r2SCAN on HSE06 geometries gives a silver–nitrogen defect pair (Ag<sub>Zn</sub>–N<sub>O</sub>) in ZnO (zinc oxide) (charge -1, spin 1/2, about C3v symmetry, nucleus: Zn with 1 N at 1.92 Å and 3 O at 1.99 to 2.02 Å, 1.92 Å from the atom with the most spin, mean of 3 alike) (remark: the isotropic part lacks core polarization) an isotropic hyperfine coupling constant of ⁶⁷Zn of -20.4 MHz and a ⁶⁷Zn anisotropic hyperfine constant b (A∥ = a + 2b) of -2.18 MHz.